We ran PBEsol on HSE06 bands with spin–orbit coupling on GaAl2As3 in I-4m2 and found that its one-third of the trace of the electron mobility tensor at 300 K is 396.1 cm²/(V s), its basal-plane component of the electron mobility tensor at 300 K is 400.0 cm²/(V s), its electron mobility along the c axis at 300 K is 388.3 cm²/(V s), its directionally averaged hole mobility at 300 K is 244.8 cm²/(V s), its μh (⊥ c, 300 K) is 244.8 cm²/(V s) and its 300 K hole mobility along the crystallographic c axis is 244.8 cm²/(V s).
We ran PET-MAD-S 1.6 (machine-learned potential) on Si3Sb4 in Fd-3m and found that its incompressibility is 59 GPa.
When Ga3AlP2Sb2 in P3m1 (on the lattice of Ga3AlP2As2) is calculated with r2SCAN, the average nearest-neighbor distance is 2.347 Å and the Sb-site bond length averaged over the 4 nearest neighbours is 2.497 Å.
We ran LDA on Be2CdZn3Te6 in P3m1 and found that its average volume per atom is 25.9 Å³ per atom.